Simulation summary

When the (010) surface of HfO2 (space group Pbcn) (11.4 Å film) is calculated with HSEsol+SOC (remark: doubtful: it includes the strain energy of another functional's geometry), the surface energy is 1.55 J m⁻².
When SrInP (100) (space group #129) (6.4 Å thick) is calculated with PET-OMat-S (machine-learned potential), the surface energy is 0.67 J m⁻².
When full-Heusler TiNi₂Sn (110) (6.4 Å thick) is calculated with r2SCAN, the mean nearest-neighbour distance is 2.566 Å, the slab thickness d between the centres of the outermost atoms is 4.641 Å and the closest atom–atom distance is 2.505 Å.
When an As-on-P substitution (site 7 of 7) in In₅Al₃P₇Sb (space group #6) (1 out of 14) is calculated with TPSS (remark: doubtful: it includes the strain energy of another functional's geometry), the substitutional energy is 0.08 eV.